Relaxed structures from a DFT study of Pd on Ga's site in GaAlSb2 (P-4m2)

They can include metastable forms and reference structures, such as a clean host or a free molecule. Learned potentials proposed many of the starting structures, and made any amorphous part.

A periodic cell (Al12Ga11PdSb24, charge -1), relaxed in r2SCAN+rVV10:
48
Lattice="-4.3383 -8.6766 -6.1288 4.3383 -8.6766 6.1288 -8.6766 4.3383 6.1288" pbc="T T T"
Al -6.52 -6.496 -3.041
Al -2.161 -6.487 -3.046
Sb -2.181 -13.069 -1.553
Sb -6.535 -8.668 -1.497
Sb -2.148 -8.67 -1.518
Sb -6.473 -4.309 -1.519
Sb -2.151 -4.284 -1.528
Ga -8.68 -4.33 -0.064
Ga -0.031 -13.166 -0.001
Ga -8.688 -8.684 0.043
Ga -4.332 -8.671 -0.014
Ga -4.313 -4.316 0.005
Sb -4.336 -10.852 1.49
Sb 0.003 -10.902 1.482
Sb -8.676 -6.483 1.519
Sb -4.351 -6.506 1.515
Sb -0.019 -6.448 1.477
Sb -8.68 -2.176 1.517
Sb -4.331 -2.14 1.518
Sb -0.01 -15.336 1.603
Sb 0.022 -2.013 1.594
Al -2.165 -10.847 3.033
Al 2.151 -10.796 3.041
Al 2.123 -6.568 3.038
Al -2.177 -6.505 3.045
Al -6.48 -10.912 3.059
Al -10.826 -6.516 3.091
Al -6.522 -6.526 3.069
Al -2.163 -2.153 3.08
Al -6.508 -2.148 3.057
Sb -6.539 -13.027 4.646
Sb -6.535 -8.721 4.596
Sb -2.203 -8.68 4.581
Sb 2.208 -8.677 4.631
Sb -6.5 -4.336 4.591
Sb -2.176 -4.349 4.598
Sb -6.492 0.035 4.599
Ga 0.011 -8.693 6.037
Ga -4.364 -8.685 6.115
Ga -4.336 -4.35 6.135
Ga 0.004 -4.363 6.116
Ga -8.668 -4.333 6.12
Ga -8.659 0.15 6.131
Sb 0.017 -6.545 7.62
Sb -4.33 -6.522 7.659
Sb -4.343 -2.194 7.674
Al -2.125 -6.458 9.175
Pd -4.34 -4.332 12.239

A periodic cell (Al12Ga11PdSb24, charge -1, atomic moments summing to 1.1 μB), relaxed in r2SCAN+rVV10:
48
Lattice="-4.3383 -8.6766 -6.1288 4.3383 -8.6766 6.1288 -8.6766 4.3383 6.1288" pbc="T T T"
Al -6.485 -6.51 -3.111
Al -2.198 -6.501 -3.105
Sb -2.173 -8.679 -1.56
Sb -6.432 -4.337 -1.559
Sb -2.192 -13.021 -1.546
Sb -6.506 -8.678 -1.549
Sb -2.131 -4.33 -1.549
Ga -0.044 -13.034 0.01
Ga -8.648 -8.695 0.029
Ga -4.333 -8.677 -0.021
Ga -8.574 -4.34 -0.024
Ga -4.288 -4.329 -0.019
Sb 0.007 -2.107 1.449
Sb -0.003 -15.256 1.455
Sb -4.353 -10.846 1.507
Sb -0.007 -10.841 1.523
Sb -8.657 -6.504 1.523
Sb -4.339 -6.506 1.503
Sb 0 -6.514 1.518
Sb -8.663 -2.18 1.53
Sb -4.342 -2.161 1.507
Al -10.872 -6.514 3.019
Al -2.14 -2.165 3.02
Al -6.485 -10.887 3.116
Al -2.185 -10.835 3.053
Al 2.147 -10.793 3.099
Al 2.147 -6.559 3.1
Al -6.499 -6.517 3.072
Al -2.18 -6.507 3.055
Al -6.495 -2.165 3.069
Sb -6.54 -8.681 4.62
Sb -2.257 -8.671 4.6
Sb -6.501 -4.339 4.604
Sb -2.184 -4.332 4.585
Sb -6.475 0 4.616
Sb -6.437 -13.014 4.706
Sb 2.125 -8.677 4.706
Ga -0.085 -8.675 6.093
Ga -8.689 -4.341 6.105
Ga -4.335 -4.34 6.149
Ga -0.016 -4.346 6.118
Ga -8.654 0.015 6.133
Ga -4.39 -8.667 6.165
Sb -0.021 -6.513 7.645
Sb -4.338 -6.494 7.699
Sb -4.332 -2.19 7.699
Al -2.149 -6.464 9.246
Pd -4.322 -4.34 12.152

A periodic cell (Al12Ga11PdSb24, charge +1), relaxed in r2SCAN+rVV10:
48
Lattice="-4.3383 -8.6766 -6.1288 4.3383 -8.6766 6.1288 -8.6766 4.3383 6.1288" pbc="T T T"
Al -6.505 -6.562 -3.149
Sb -6.504 -8.703 -1.554
Sb -2.191 -8.702 -1.555
Sb -6.393 -4.373 -1.6
Sb -2.144 -4.375 -1.594
Sb -2.224 -13.006 -1.546
Ga -0.039 -12.987 -0.056
Ga -8.637 -8.711 0.032
Ga -4.348 -8.698 -0.018
Ga -8.482 -4.379 -0.013
Ga -4.276 -4.361 -0.042
Sb -0.021 -15.265 1.377
Sb -0.002 -2.152 1.381
Sb -4.37 -10.862 1.537
Sb -8.629 -6.529 1.531
Sb -4.332 -6.523 1.491
Sb 0.01 -6.537 1.538
Sb -8.634 -2.203 1.523
Sb -4.358 -2.193 1.487
Sb -0.007 -10.835 1.552
Al -10.865 -6.5 2.97
Al -2.183 -6.511 3.042
Al -10.867 -2.231 2.959
Al -2.158 -2.159 2.979
Al -6.501 -10.882 3.148
Al -2.193 -10.845 3.055
Al 2.165 -10.804 3.11
Al -6.472 -6.515 3.069
Al 2.17 -6.547 3.109
Al -6.482 -2.198 3.071
Sb -6.511 -8.672 4.634
Sb -2.279 -8.672 4.598
Sb -6.489 -4.354 4.619
Sb -2.176 -4.328 4.559
Sb -6.45 -0.029 4.613
Sb -6.386 -13.017 4.799
Sb 2.061 -8.673 4.795
Ga -8.652 -0.057 6.049
Ga -0.17 -8.678 6.14
Ga -8.685 -4.352 6.082
Ga -4.315 -4.334 6.138
Ga -0.042 -4.333 6.122
Ga -4.382 -8.669 6.193
Sb -4.333 -6.478 7.71
Sb -0.061 -6.492 7.668
Sb -4.32 -2.206 7.713
Al -2.185 -6.476 9.283
Pd -4.326 -4.366 12.102

A periodic cell (Al12Ga11PdSb24, charge +1, atomic moments summing to 1.1 μB), relaxed in r2SCAN+rVV10:
48
Lattice="-4.3383 -8.6766 -6.1288 4.3383 -8.6766 6.1288 -8.6766 4.3383 6.1288" pbc="T T T"
Pd -4.328 -8.678 -6.087
Al -6.525 -6.51 -3.061
Sb -2.176 -13.03 -1.523
Sb -6.508 -8.679 -1.52
Sb -2.167 -8.681 -1.521
Sb -6.514 -4.327 -1.521
Sb -2.185 -4.319 -1.532
Ga -4.337 -8.671 -0.006
Ga -8.692 -4.344 -0.002
Ga -4.345 -4.333 -0.002
Sb -0.013 -15.216 1.54
Sb 0.007 -10.854 1.531
Sb -4.342 -10.847 1.519
Sb -8.674 -6.513 1.523
Sb -4.34 -6.507 1.515
Sb 0.004 -6.501 1.523
Sb -8.676 -2.163 1.518
Sb -4.338 -2.162 1.519
Sb -0.003 -2.152 1.53
Al -2.171 -6.504 3.049
Al -6.512 -10.853 3.055
Al -2.172 -10.851 3.051
Al -10.841 -6.508 3.056
Al -6.505 -6.507 3.056
Al -10.84 -2.175 3.054
Al -6.508 -2.172 3.05
Al -2.177 -2.167 3.063
Sb -6.56 -13.015 4.643
Sb -6.502 -8.684 4.598
Sb -2.161 -8.677 4.588
Sb -6.5 -4.339 4.596
Sb -2.163 -4.347 4.598
Sb -6.502 0.004 4.594
Sb 2.228 -8.671 4.654
Ga -8.673 -8.704 6.1
Ga -4.329 -8.68 6.111
Ga 0.012 -8.679 6.118
Ga -8.668 -4.339 6.104
Ga -4.332 -4.338 6.118
Ga -0.003 -4.333 6.125
Ga -8.678 0.019 6.086
Ga -4.339 0 6.126
Sb -4.333 -6.509 7.639
Sb -0.008 -6.5 7.65
Sb -4.336 -2.177 7.645
Al -6.49 -6.497 9.179
Al -2.179 -6.501 9.184
Al -6.498 -2.172 9.18

A periodic cell (Al12Ga11PdSb24, charge -3), relaxed in r2SCAN+rVV10:
48
Lattice="-4.3383 -8.6766 -6.1288 4.3383 -8.6766 6.1288 -8.6766 4.3383 6.1288" pbc="T T T"
Al -2.223 -10.888 -3.067
Al -6.439 -6.455 -3.094
Al -2.225 -6.42 -3.049
Sb -6.506 -8.659 -1.565
Sb -2.161 -8.656 -1.582
Sb -2.158 -13.047 -1.52
Sb -6.48 -4.306 -1.512
Sb -2.117 -4.282 -1.488
Ga -8.693 -4.301 -0.051
Ga -8.66 -8.667 0.006
Ga -4.324 -8.661 -0.041
Ga -0.028 -8.657 -0.013
Ga -4.308 -4.298 0.004
Ga -0.045 -13.047 0.101
Ga 0.017 -4.269 0.105
Sb 0.027 -15.242 1.497
Sb -4.349 -10.826 1.488
Sb -0.015 -10.818 1.507
Sb -8.695 -6.476 1.519
Sb -4.353 -6.498 1.515
Sb -0.012 -6.504 1.515
Sb -8.698 -2.16 1.546
Sb -4.315 -2.131 1.526
Sb 0.018 -2.073 1.497
Al -2.103 -2.193 3.049
Al -6.481 -10.886 3.094
Al -2.184 -10.825 3.057
Al 2.125 -10.782 3.094
Al 2.131 -6.576 3.096
Al -6.53 -6.515 3.073
Al -2.184 -6.518 3.069
Al -6.499 -2.131 3.062
Sb -6.545 -13.004 4.641
Sb -6.567 -8.682 4.621
Sb -2.217 -8.674 4.621
Sb 2.277 -8.684 4.644
Sb -6.509 -4.321 4.6
Sb -2.199 -4.349 4.618
Sb -6.513 0.028 4.622
Ga 0.056 -8.678 6.03
Pd -8.64 -12.994 6.123
Ga -4.39 -8.666 6.145
Ga 0.002 -4.363 6.125
Ga -4.353 -4.352 6.176
Sb 0.029 -6.542 7.635
Sb -4.342 -6.517 7.705
Sb -4.344 -2.161 7.682
Al -2.111 -6.446 9.217

A periodic cell (Al12Ga11PdSb24, charge -2, atomic moments summing to 0.6 μB), relaxed in r2SCAN+rVV10:
48
Lattice="-4.3383 -8.6766 -6.1288 4.3383 -8.6766 6.1288 -8.6766 4.3383 6.1288" pbc="T T T"
Al -2.187 -10.872 -3.054
Al -6.481 -6.48 -3.068
Al -2.187 -6.464 -3.048
Sb -2.163 -13.062 -1.544
Sb -6.52 -8.665 -1.531
Sb -2.153 -8.669 -1.547
Sb -6.476 -4.313 -1.519
Sb -2.136 -4.291 -1.517
Ga -8.685 -4.322 -0.059
Ga -0.029 -13.13 0.042
Ga -8.675 -8.683 0.022
Ga -4.328 -8.671 -0.024
Ga -0.007 -8.676 -0.009
Ga -4.31 -4.311 0.002
Ga 0.014 -4.224 0.046
Sb -0.001 -10.88 1.485
Sb -4.336 -10.849 1.484
Sb -8.688 -6.487 1.515
Sb -4.35 -6.505 1.513
Sb -0.014 -6.477 1.485
Sb -8.688 -2.174 1.525
Sb -4.326 -2.141 1.522
Sb 0.012 -15.306 1.553
Sb 0.013 -2.046 1.55
Al -2.168 -10.843 3.04
Al -6.475 -10.902 3.067
Al 2.138 -10.798 3.06
Al 2.124 -6.575 3.062
Al -6.527 -6.524 3.067
Al -2.176 -6.516 3.052
Al -2.14 -2.177 3.07
Al -6.506 -2.145 3.058
Sb -6.534 -13.016 4.632
Sb -6.546 -8.707 4.599
Sb -2.212 -8.684 4.594
Sb 2.221 -8.688 4.624
Sb -2.186 -4.355 4.605
Sb -6.505 -4.334 4.592
Sb -6.503 0.026 4.607
Ga 0.023 -8.691 6.035
Ga -4.377 -8.679 6.127
Ga -4.343 -4.352 6.149
Ga 0.008 -4.371 6.114
Sb 0.022 -6.548 7.625
Sb -4.335 -6.52 7.674
Sb -4.343 -2.181 7.676
Al -2.121 -6.457 9.193
Pd -4.331 -4.337 12.224

A periodic cell (Al12Ga11PdSb24, atomic moments summing to 0.6 μB), relaxed in r2SCAN+rVV10:
48
Lattice="-4.3383 -8.6766 -6.1288 4.3383 -8.6766 6.1288 -8.6766 4.3383 6.1288" pbc="T T T"
Al -6.506 -6.552 -3.106
Sb -2.198 -13.045 -1.558
Sb -6.42 -4.356 -1.572
Sb -2.152 -4.339 -1.57
Sb -6.516 -8.699 -1.526
Sb -2.17 -8.693 -1.54
Ga -0.031 -13.079 -0.038
Ga -8.657 -8.703 0.04
Ga -4.337 -8.684 -0.017
Ga -8.559 -4.362 -0.039
Ga -4.29 -4.342 -0.02
Sb -0.004 -15.304 1.475
Sb -4.349 -10.861 1.501
Sb -0.003 -10.875 1.513
Sb -8.654 -6.511 1.525
Sb -4.342 -6.516 1.503
Sb -0.005 -6.503 1.506
Sb -8.645 -2.195 1.517
Sb -4.344 -2.168 1.504
Sb 0.002 -2.089 1.483
Al -2.181 -10.856 3.039
Al -10.853 -6.516 3.027
Al -2.181 -6.52 3.043
Al -10.844 -2.203 3.014
Al -2.161 -2.174 3.032
Al -6.481 -10.898 3.096
Al 2.153 -10.806 3.073
Al 2.145 -6.569 3.071
Al -6.498 -6.518 3.068
Al -6.491 -2.175 3.069
Sb -6.522 -8.697 4.606
Sb -2.256 -8.688 4.59
Sb -2.177 -4.353 4.581
Sb -6.494 -4.347 4.608
Sb -6.472 -0.001 4.616
Sb -6.442 -13.01 4.725
Sb 2.111 -8.681 4.709
Ga -0.099 -8.688 6.088
Ga -8.679 -4.35 6.098
Ga -0.013 -4.356 6.111
Ga -4.325 -4.347 6.139
Ga -8.667 0.035 6.088
Ga -4.382 -8.68 6.158
Sb -0.028 -6.52 7.645
Sb -4.331 -6.501 7.69
Sb -4.328 -2.205 7.696
Al -2.157 -6.471 9.24
Pd -4.335 -4.358 12.149

A periodic cell (Al12Ga11PdSb24, atomic moments summing to 1.7 μB), relaxed in r2SCAN+rVV10:
48
Lattice="-4.3383 -8.6766 -6.1288 4.3383 -8.6766 6.1288 -8.6766 4.3383 6.1288" pbc="T T T"
Pd -4.326 -8.679 -6.076
Al -2.184 -10.857 -3.086
Al -6.503 -6.497 -3.075
Al -2.187 -6.497 -3.082
Sb -2.172 -13.02 -1.523
Sb -6.499 -8.678 -1.545
Sb -2.17 -8.678 -1.546
Sb -6.517 -4.329 -1.522
Sb -2.169 -4.33 -1.527
Ga -0.003 -13.002 -0.003
Ga -4.333 -8.676 -0.012
Ga -8.699 -4.339 0.001
Ga -4.339 -4.331 -0.004
Sb -0.009 -15.177 1.5
Sb -4.343 -10.846 1.517
Sb 0.006 -10.833 1.535
Sb -8.676 -6.513 1.518
Sb -4.337 -6.508 1.51
Sb 0.008 -6.524 1.529
Sb -8.683 -2.166 1.521
Sb -4.335 -2.165 1.517
Sb -0.002 -2.19 1.494
Al -2.159 -2.179 3.05
Al -6.511 -10.853 3.07
Al -2.174 -10.846 3.06
Al -6.504 -6.509 3.056
Al -2.171 -6.508 3.058
Al -6.506 -2.173 3.051
Sb -6.561 -13.013 4.635
Sb -6.511 -8.676 4.599
Sb -2.166 -8.678 4.595
Sb 2.236 -8.677 4.648
Sb -6.502 -4.339 4.593
Sb -2.174 -4.344 4.6
Sb -6.505 -0.005 4.591
Ga -4.337 -8.679 6.121
Ga 0.019 -8.677 6.12
Ga -8.677 -4.341 6.106
Ga -4.339 -4.339 6.133
Ga -0.005 -4.338 6.125
Ga -8.67 -0.02 6.117
Ga -4.332 0.001 6.114
Sb -4.336 -6.511 7.647
Sb -4.335 -2.166 7.645
Sb -0.005 -6.503 7.652
Al -6.495 -6.496 9.199
Al -2.176 -6.498 9.2
Al -6.495 -2.179 9.201

A periodic cell (Al12Ga11PdSb24, atomic moments summing to 0.6 μB), relaxed in r2SCAN+rVV10:
48
Lattice="-4.3383 -8.6766 -6.1288 4.3383 -8.6766 6.1288 -8.6766 4.3383 6.1288" pbc="T T T"
Al -2.135 -10.867 -3.006
Al -6.506 -6.507 -3.039
Al -2.134 -6.485 -3.009
Sb -2.163 -13.078 -1.523
Sb -6.522 -8.676 -1.5
Sb -2.143 -8.678 -1.498
Sb -6.536 -4.322 -1.506
Sb -2.18 -4.284 -1.501
Ga -4.333 -8.675 -0.003
Ga -8.76 -4.338 -0.029
Ga -4.356 -4.322 0.015
Ga 0 -4.219 0.005
Pd -0.054 0 0.029
Sb -4.339 -10.861 1.506
Sb -0.001 -10.907 1.487
Sb -8.689 -6.499 1.524
Sb -4.348 -6.51 1.522
Sb -0.017 -6.463 1.49
Sb -8.683 -2.173 1.519
Sb -4.32 -2.147 1.527
Sb 0.035 -15.291 1.619
Sb 0.045 -2.066 1.613
Al -6.514 -10.882 3.033
Al -2.165 -10.865 3.038
Al -2.17 -6.513 3.049
Al -6.506 -2.161 3.049
Al -6.521 -6.518 3.059
Al -2.158 -2.167 3.088
Sb 2.253 -8.686 4.542
Sb -6.627 -13.029 4.613
Sb -6.509 -8.714 4.581
Sb -2.141 -8.695 4.577
Sb -2.161 -4.361 4.603
Sb -6.501 -4.34 4.59
Sb -6.521 0.018 4.595
Ga -8.666 -8.812 6.12
Ga -4.322 -8.706 6.086
Ga 0.077 -8.693 6.067
Ga -4.333 -4.353 6.12
Ga 0.009 -4.364 6.126
Ga -8.658 -4.339 6.127
Ga -4.359 0.007 6.133
Sb -4.334 -6.541 7.619
Sb 0.023 -6.536 7.64
Sb -4.348 -2.179 7.631
Al -6.515 -6.512 9.137
Al -6.531 -2.189 9.14
Al -2.162 -6.501 9.157

A periodic cell (Al12Ga11PdSb24, charge -3), relaxed in r2SCAN+rVV10:
48
Lattice="-4.3383 -8.6766 -6.1288 4.3383 -8.6766 6.1288 -8.6766 4.3383 6.1288" pbc="T T T"
Al -2.316 -10.89 -3.194
Al -6.489 -6.471 -3.086
Al -2.296 -6.535 -3.135
Sb -2.188 -13.103 -1.622
Sb -2.182 -8.715 -1.602
Sb -6.551 -8.671 -1.548
Sb -2.178 -4.427 -1.538
Sb -6.538 -4.316 -1.519
Ga -4.339 -8.654 -0.063
Ga -8.753 -4.309 -0.062
Ga -0.136 -12.905 0.04
Ga -4.353 -4.334 -0.017
Ga -0.074 -8.504 0.056
Ga -0.094 -4.293 0.133
Sb -0.064 -1.88 1.264
Sb -0.076 -15.155 1.416
Sb -4.255 -10.842 1.428
Sb -0.018 -10.754 1.482
Sb -8.716 -6.482 1.502
Sb -4.338 -6.513 1.518
Sb -8.736 -2.164 1.515
Sb -4.395 -2.197 1.567
Sb 0.227 -6.433 1.672
Al 2.124 -10.978 3.018
Al -6.385 -10.888 2.985
Al -2.086 -6.499 2.991
Al -2.101 -2.137 2.975
Al -2.15 -10.827 3.06
Al -6.538 -6.523 3.063
Al -6.567 -2.18 3.095
Sb 1.817 -8.9 4.491
Sb -2.184 -4.317 4.547
Sb -6.572 -12.995 4.557
Sb -6.622 -8.712 4.576
Sb -2.291 -8.656 4.589
Sb -6.563 -4.353 4.628
Sb -6.584 -0.001 4.634
Ga -4.454 -8.673 6.101
Ga 0.005 -4.387 6.073
Ga -4.349 -4.327 6.132
Ga -4.387 -0.003 6.144
Ga -0.141 -8.73 6.151
Sb -0.011 -6.539 7.635
Sb -4.346 -6.518 7.652
Sb -4.302 -2.188 7.698
Al -2.153 -6.497 9.207
Al -5.42 -2.491 10.15
Pd -4.555 -4.03 11.867

A periodic cell (Al24Ga23PdSb48, charge -1), relaxed in r2SCAN+rVV10:
96
Lattice="8.6766 0 -12.2576 4.3383 13.0149 -6.1288 8.6766 4.3383 12.2576" pbc="T T T"
Al 10.929 10.916 -15.403
Sb 10.887 8.706 -13.846
Sb 10.848 13.036 -13.788
Sb 15.199 13.017 -13.779
Ga 8.717 8.666 -12.315
Ga 13.018 8.672 -12.266
Ga 13.022 13.014 -12.271
Sb 8.676 6.482 -10.773
Sb 8.715 10.826 -10.793
Sb 8.583 2.084 -10.696
Sb 13.002 6.496 -10.75
Sb 13.029 10.848 -10.741
Sb 17.366 15.193 -10.74
Al 10.771 2.156 -9.218
Al 6.518 6.497 -9.2
Al 10.829 6.494 -9.212
Al 15.199 10.845 -9.197
Al 10.85 10.855 -9.215
Al 6.479 2.233 -9.144
Sb 10.837 4.328 -7.667
Sb 6.505 8.658 -7.665
Sb 10.823 8.684 -7.691
Sb 15.185 8.672 -7.663
Sb 15.196 13.021 -7.656
Sb 6.466 4.367 -7.595
Sb 6.411 12.838 -7.648
Sb 10.828 13.011 -7.648
Ga 12.987 8.7 -6.179
Ga 8.604 12.969 -6.167
Ga 4.344 0.005 -6.133
Ga 8.675 4.345 -6.134
Ga 12.998 4.341 -6.144
Ga 4.306 4.366 -6.065
Ga 8.669 8.678 -6.145
Ga 4.37 8.77 -6.086
Ga 13.018 13.017 -6.141
Ga 17.381 13.034 -6.139
Sb 12.961 6.546 -4.667
Sb 4.28 2.148 -4.561
Sb 8.669 2.174 -4.61
Sb 4.321 6.549 -4.578
Sb 8.662 6.518 -4.608
Sb 8.709 10.834 -4.599
Sb 13.029 10.849 -4.619
Sb 17.357 10.855 -4.616
Sb 4.514 10.966 -4.618
Sb 13.015 15.191 -4.612
Sb 17.397 15.23 -4.643
Al 6.489 2.156 -3.073
Al 10.85 2.174 -3.078
Al 6.501 6.506 -3.058
Al 10.83 6.508 -3.077
Al 15.104 6.522 -3.13
Al 10.87 10.831 -3.069
Al 15.193 10.838 -3.07
Al 19.509 10.824 -3.05
Al 10.816 15.168 -3.096
Al 15.218 15.197 -3.097
Al 6.575 10.809 -3.008
Sb 15.269 4.427 -1.577
Sb 2.117 4.292 -1.511
Sb 6.485 4.329 -1.53
Sb 10.853 4.345 -1.529
Sb 6.541 8.651 -1.479
Sb 10.853 8.671 -1.519
Sb 15.175 8.666 -1.539
Sb 10.847 13.008 -1.537
Sb 15.199 13.024 -1.55
Ga 13.089 4.382 -0.074
Ga 4.304 4.309 -0.012
Ga 8.671 4.335 -0.022
Pd 17.348 4.362 -0.008
Ga 17.306 8.585 0.037
Ga 8.705 8.667 0.031
Ga 13.021 8.672 0.001
Ga 8.681 13.022 -0.001
Ga 13.024 13.02 -0.021
Sb 4.287 2.136 1.504
Sb 8.684 6.495 1.534
Sb 13.018 6.511 1.525
Sb 8.702 10.86 1.536
Sb 13.024 10.856 1.515
Sb 13.014 15.179 1.509
Al 15.225 15.122 2.987
Al 6.498 6.497 3.052
Al 10.857 6.508 3.067
Al 10.871 10.88 3.086
Al 10.85 15.256 3.071
Sb 6.495 4.325 4.588
Sb 10.853 4.338 4.601
Sb 10.852 8.689 4.61
Sb 10.885 13.069 4.615
Ga 8.673 4.328 6.114
Ga 8.679 8.671 6.126
Sb 8.644 6.502 7.644
Al 10.763 6.413 9.255

A periodic cell (Al24Ga23PdSb48, atomic moments summing to 0.6 μB), relaxed in r2SCAN+rVV10:
96
Lattice="8.6766 0 -12.2576 4.3383 13.0149 -6.1288 8.6766 4.3383 12.2576" pbc="T T T"
Sb 10.872 8.715 -13.84
Sb 10.857 13.029 -13.809
Sb 15.185 13.016 -13.806
Ga 13.021 8.685 -12.286
Ga 8.686 13.008 -12.265
Ga 13.021 13.007 -12.277
Sb 8.634 2.11 -10.844
Sb 8.682 6.522 -10.759
Sb 13.014 6.519 -10.753
Sb 8.688 10.848 -10.745
Sb 13.027 10.843 -10.744
Sb 17.369 15.192 -10.722
Al 10.796 2.14 -9.27
Al 10.844 6.496 -9.212
Al 6.534 10.845 -9.169
Al 10.86 10.83 -9.205
Al 15.194 10.83 -9.194
Al 15.18 15.173 -9.207
Sb 6.498 4.317 -7.657
Sb 10.837 4.313 -7.692
Sb 6.524 8.652 -7.661
Sb 10.85 8.664 -7.66
Sb 10.924 13.008 -7.673
Sb 15.212 13.007 -7.658
Sb 15.186 8.667 -7.638
Sb 6.595 12.926 -7.526
Ga 8.678 4.332 -6.155
Ga 4.327 4.312 -6.108
Ga 13 4.324 -6.146
Ga 4.357 8.666 -6.141
Ga 8.686 8.677 -6.138
Ga 13.013 8.668 -6.126
Ga 8.796 13.01 -6.133
Ga 13.06 13.016 -6.132
Ga 17.371 13.015 -6.13
Sb 4.4 10.889 -4.741
Sb 4.309 2.133 -4.566
Sb 8.676 2.169 -4.627
Sb 4.336 6.492 -4.604
Sb 8.671 6.507 -4.627
Sb 13.005 6.494 -4.607
Sb 8.722 10.846 -4.606
Sb 13.022 10.848 -4.61
Sb 17.349 10.851 -4.593
Sb 13.013 15.188 -4.603
Sb 17.336 15.194 -4.618
Al 19.558 15.245 -3.162
Al 6.513 2.165 -3.074
Al 6.508 6.503 -3.078
Al 10.829 6.502 -3.08
Al 10.868 10.839 -3.052
Al 15.176 10.85 -3.058
Al 6.52 10.861 -3.121
Al 15.181 15.184 -3.058
Al 2.133 2.111 -2.972
Al 15.154 6.471 -3.026
Sb 6.508 8.687 -1.555
Sb 2.143 4.332 -1.506
Sb 6.473 4.336 -1.529
Sb 10.759 4.333 -1.546
Sb 10.848 8.666 -1.524
Sb 15.161 8.673 -1.53
Sb 10.852 13.018 -1.51
Sb 15.169 13.02 -1.509
Sb 15.105 4.356 -1.395
Ga 4.318 4.333 0
Ga 8.627 4.336 -0.003
Ga 12.892 4.356 -0.015
Ga 8.674 8.679 -0.018
Ga 13.004 8.673 0.008
Ga 17.313 8.68 -0.004
Ga 8.672 13.02 -0.005
Ga 13.008 13.03 0.037
Ga 17.366 13.037 -0.033
Sb 4.345 2.166 1.523
Sb 8.662 6.514 1.516
Sb 12.981 6.511 1.531
Sb 8.68 10.848 1.515
Sb 13.009 10.846 1.535
Sb 13.015 15.206 1.575
Al 15.185 6.512 3.016
Al 6.509 2.17 3.072
Al 6.5 6.505 3.062
Al 10.825 6.51 3.076
Al 10.838 10.835 3.075
Al 15.188 10.83 3.055
Al 10.842 15.232 3.13
Sb 6.512 4.342 4.613
Sb 10.838 4.34 4.617
Sb 10.834 8.67 4.632
Sb 10.859 13.011 4.61
Ga 8.674 4.337 6.155
Ga 8.668 8.661 6.165
Sb 8.666 6.488 7.705
Al 10.843 10.845 9.193
Pd 8.685 4.335 12.131

A periodic cell (Al24Ga23PdSb48, charge -1), relaxed in r2SCAN+rVV10:
96
Lattice="8.6766 0 -12.2576 4.3383 13.0149 -6.1288 8.6766 4.3383 12.2576" pbc="T T T"
Al 10.93 10.877 -15.37
Sb 10.872 8.682 -13.824
Sb 10.848 13.018 -13.781
Sb 15.202 13.007 -13.77
Ga 8.71 8.645 -12.299
Ga 13.015 8.662 -12.26
Ga 13.023 13.012 -12.262
Sb 8.666 6.468 -10.766
Sb 8.707 10.815 -10.791
Sb 8.537 2.056 -10.704
Sb 12.996 6.484 -10.745
Sb 13.026 10.838 -10.741
Sb 17.374 15.202 -10.719
Al 10.765 2.124 -9.239
Al 6.511 6.507 -9.195
Al 10.823 6.49 -9.208
Al 10.845 10.855 -9.217
Al 15.197 10.853 -9.199
Sb 10.82 4.303 -7.684
Sb 6.5 8.679 -7.665
Sb 10.823 8.68 -7.692
Sb 15.188 8.675 -7.669
Sb 6.406 12.881 -7.674
Sb 15.202 13.022 -7.653
Sb 6.48 4.373 -7.608
Sb 10.83 13.004 -7.65
Ga 12.99 4.332 -6.151
Ga 12.992 8.706 -6.182
Ga 8.594 12.972 -6.19
Ga 4.348 0.003 -6.131
Ga 8.673 4.339 -6.124
Ga 4.322 4.357 -6.086
Ga 8.669 8.678 -6.143
Ga 4.37 8.772 -6.077
Ga 13.019 13.017 -6.144
Ga 17.383 13.043 -6.131
Sb 12.957 6.538 -4.679
Sb 4.301 2.163 -4.584
Sb 8.671 2.164 -4.604
Sb 4.326 6.547 -4.59
Sb 8.663 6.511 -4.608
Sb 8.691 10.836 -4.608
Sb 13.025 10.846 -4.621
Sb 17.362 10.852 -4.623
Sb 4.481 10.964 -4.569
Sb 13.019 15.184 -4.616
Sb 17.406 15.233 -4.636
Al 15.113 6.554 -3.153
Al 6.49 2.154 -3.068
Al 10.849 2.179 -3.068
Al 2.161 6.475 -3.051
Al 6.499 6.5 -3.055
Al 10.833 6.511 -3.074
Al 10.857 10.838 -3.076
Al 15.195 10.857 -3.077
Al 15.221 15.208 -3.098
Al 6.568 10.796 -2.998
Sb 15.269 4.489 -1.561
Sb 15.201 13.034 -1.551
Sb 2.13 4.281 -1.521
Sb 6.494 4.321 -1.525
Sb 10.861 4.347 -1.525
Sb 6.543 8.638 -1.472
Sb 10.851 8.674 -1.522
Sb 15.176 8.682 -1.55
Sb 10.85 13.012 -1.539
Ga 13.093 4.388 -0.062
Ga 4.309 4.307 -0.011
Ga 8.68 4.339 -0.014
Pd 17.338 4.338 -0.01
Ga 17.312 8.568 0.028
Ga 8.707 8.668 0.04
Ga 13.023 8.678 -0.005
Ga 8.692 13.032 0.009
Ga 13.027 13.025 -0.023
Sb 4.288 2.123 1.495
Sb 8.681 6.49 1.54
Sb 13.007 6.515 1.526
Sb 8.703 10.86 1.536
Sb 13.024 10.855 1.51
Sb 13.021 15.182 1.505
Al 6.478 2.157 3.029
Al 15.23 15.145 2.993
Al 6.492 6.499 3.054
Al 10.85 6.52 3.071
Al 15.132 6.55 3.128
Al 10.873 10.897 3.084
Al 10.879 15.283 3.094
Sb 6.491 4.322 4.586
Sb 10.856 4.345 4.599
Sb 10.859 8.702 4.601
Sb 10.888 13.083 4.617
Ga 8.672 4.335 6.108
Ga 8.686 8.677 6.117
Sb 8.657 6.505 7.632
Al 10.795 6.411 9.227
